Computed values

Crystal	Space group	Case	Theory	Density of states within about 0.4 eV of the Fermi level [states/eV per atom]
beta-molybdenum diboride	-	Re on the Mo site, x_Re = 12.5%	BLYP	0.274
tetragonal ZrHfN2	P4/mmm	neutral N-site vacancy (next to 4 Hf and 2 Zr), cell size N_atoms = 32	DFT (LDA)	0.330